## lanthanum-doped HfO2 in the polar Pca2_1 phase, La on 12.5% of cation sites with compensating V_O on 3.12% of O sites, on a (111) polar-phase template at +2% epitaxial strain, in its own energetically favored orientation, one Hf28La4O62 quasirandom configuration
r2SCAN+rVV10 results
remark: not checked against measurements; the best-oriented polar phase is strongly distorted
energy relative to the monoclinic film: -9.3 meV per formula unit

## polar Pca2₁ phase of HfO2 with 6.25 cat.% Al and 6.25 cat.% Nb, on a (001) polar-phase template at +2% epitaxial strain, in its own energetically favored orientation, one Hf28Al2Nb2O64 quasirandom configuration
LDA results
remark: not checked against measurements
energy relative to the monoclinic film: 66.5 meV per formula unit